{"compound": "pristine tungsten (110) substrate", "system": "surface W atom (bonded to 10 W, and to 3 C of the adsorbate; 0.1 Å above the adsorbate-free surface's top heavy atom) beside intact adsorbed benzaldehyde, adsorbate coverage of 0.88 per nm²", "method": "r2SCAN+rVV10", "shortest bond length W-W [Å]": 2.73, "longest bond length W-W [Å]": 3.20, "shortest bond length W-C (to the adsorbate) [Å]": 2.20, "longest bond length W-C (to the adsorbate) [Å]": 2.58}